DFT results

Q: What does HSE06-D3(BJ)//r2SCAN+rVV10 give for the etch step *Ga + *AsH2 + HBr(g) → *Ga-Br + AsH3(g) (HBr turning AsH2 into AsH3; once the site has reacted with 2 HBr) on bare GaAs(110) (1.35 nm² cell) (remark: not checked against measurements; the barrier may be largely the molecule's release from another site)?
A: The activation energy from the adsorbed state is 0.46 eV, the E(TS) − E(separated reactants) is -0.29 eV and the energy barrier for the back reaction from the adsorbed product complex is 1.02 eV.